compound; symmetry; theory; result
tetragonal Nb2 Rh9 Ti1; P4/mmm; r²SCAN; resistivity times mean free path along worst axis 11.5 ×10⁻¹⁶ Ω m²
hexagonal Co3 Pd1 Sc2; P6_3/mmc; r²SCAN; energy of formation -0.41 eV/atom
tetragonal Ga1 Ge1 Pd6; P4/mmm; r²SCAN; energy of formation -0.40 eV/atom
orthorhombic Pd4 Se1; Fdd2; r²SCAN; nearest neighbours (Pd–Se) 2.44 Å